DFT results

hexagonal La2O3 (P-3m1, No. 164), silicon–vacancy defect pair (Si_La–V_O), charge 0, spin 1/2, on the O site with 4 La at a mean 2.39 Å, about Cs symmetry, nucleus: La with 6 O at 2.33 to 2.83 Å, 3.87 Å from the atom with the most spin; HSE06 (remark: hardly checked against measurements for such a metal; this charge is never the stable one; the orbital term is left out, and may be large; the isotropic part lacks core polarization); isotropic hyperfine constant a_iso of ¹³⁹La: 198 MHz; lanthanum-139 axial hyperfine parameter b (with A∥ = a + 2b): 6.41 MHz
monoclinic ZrO2 (P21/c, No. 14), lanthanum–niobium defect pair (La_Zr–Nb_Zr), charge -1, spin 1/2, about C1 symmetry, nucleus: La with 7 O at 2.27 to 2.45 Å, part of the defect, 3.37 Å from the atom with the most spin; DD-PBE0 on HSE06 geometries (remark: hardly checked against measurements for such a metal; the isotropic part lacks core polarization); isotropic hyperfine constant a_iso of ¹³⁹La: 2.33 MHz; lanthanum-139 axial hyperfine parameter b (with A∥ = a + 2b): 0.60 MHz
ordered Hf0.5Zr0.5O2 (Pc, No. 7), lanthanum–vacancy defect pair (La_Hf–V_O), polar orthorhombic phase, Hf and Zr in alternate (001) planes, charge 0, spin 1/2, on the O site with 2 Hf and 1 Zr at a mean 2.11 Å, about C1 symmetry, nucleus: La with 7 O at 2.30 to 2.82 Å, part of the defect, 3.7 Å from the atom with the most spin; PBEsol on HSE06 geometries (remark: the isotropic part lacks core polarization); isotropic hyperfine constant a_iso of ¹³⁹La: 348 MHz; lanthanum-139 axial hyperfine parameter b (with A∥ = a + 2b): 40.8 MHz
m-HfO2, carbon–lanthanum defect pair (C_O–La_Hf), charge +2, spin 1/2, on the O site with 3 Hf at a mean 2.08 Å, about C1 symmetry, nucleus: La with 7 O at 2.23 to 2.90 Å, part of the defect, 3.22 Å from the atom with the most spin; DD-PBE0 on HSE06 geometries (remark: the isotropic part lacks core polarization); isotropic hyperfine constant a_iso of ¹³⁹La: 12.0 MHz; lanthanum-139 axial hyperfine parameter b (with A∥ = a + 2b): 4.66 MHz